Calculated properties

Crystal & Case & Functional & Remark & Change in s-orbital occupation in the atomic sphere relative to the same atom in the defect-free structure \\
\hline
amorphous In-Ga mixed oxide with a molar In-to-Ga ratio of 2:1 & In atom (with a share of the trapped electrons; neighbours O at 2.11, 2.12, 2.24 and 2.39 Å; nearest metal Ga at 2.65 Å; 3.33 Å from the defect) at interstitial H (charge -1; as a hydroxyl; nearest metals In at 2.4 Å, Ga at 2.4 Å, In at 2.6 Å, In at 2.6 Å and In at 3.1 Å) & DFT (r2SCAN) & a learned potential made the glass; metals trap two of the electrons, and in HSE06 such forms are almost never as stable as charge +1; includes a lasting rearrangement of the glass & 0.11 \\